HSEsol gives TaTiW2 (space group Fm-3m) a theoretical energy band gap of 0.00 eV.

DFT (PBEsol) gives tetragonal AlPt3Mg4 (space group P4/mmm) a ΔEf of -0.64 eV atom⁻¹.

rVV10 gives rhombohedral C3H12AlN (space group R3m) (at 1 GPa) a theoretical lowest direct band-gap energy E_dir of 5.395 eV.

DFT (r2SCAN) predicts that Rb2HgF6 (space group Fm-3m) (+1.6% uniaxial strain along [001], other dimensions held) has an average nearest-neighbor distance of 2.304 Å, a shortest Hg nearest-neighbour distance of 2.084 Å and a first-shell Hg bond distance (max.) of 2.114 Å.

DFT (PBEsol) predicts that BeHg2SSe2 (space group Cmc21) has a lowest zone-centre optic mode frequency (negative when imaginary) of 27.54 cm^-1.

rev-vdW-DF2 gives tetragonal Ti4N3 (space group I4/mmm) a ΔEf of -1.74 eV atom⁻¹.

r²SCAN+D3(BJ) gives tetragonal XeCl4 (space group I4/m) (at 4 GPa) a CBM effective mass of 0.58 mₑ.

hybrid DFT (HSE06) gives orthorhombic IrUSi (space group Pnma) (+1.5% biaxial strain in the (001) plane) a density of states within about 0.4 eV of the Fermi energy of 0.537 states/eV per atom, a DOS spin polarization near EF of -5.66 % and a largest on-site spin moment of 1.824 μB.

hybrid DFT (HSE06) gives tetragonal CuCs2BrCl6 (space group I4/mmm) (remark: doubtful: two programs disagree under PBEsol) a hole eff. mass (directional harmonic avg.) of 0.975 mₑ.

PET-OMAD-S (machine-learned potential) predicts that Sn4Si7C (space group Pm) (+2% biaxial strain in the (010) plane) has a V/N of 22.5 Å³/atom.

PET-OMat-S (machine-learned potential) predicts that tetragonal Sn2Ag3Ni3 (space group P4mm) (-2.4% biaxial strain in the (001) plane) (remark: doubtful: it relaxed to a cell whose proportions differ from the given one's by over 8%) has a V/N of 15.9 Å³/atom.

PET-OMat-S (machine-learned potential) gives Mn5AlSi4 (space group P4/mmm) (remark: doubtful: it relaxed to a cell whose proportions differ from the given one's by over 8%) a lowest zone-centre optic mode frequency (negative when imaginary) of 84.45 cm^-1.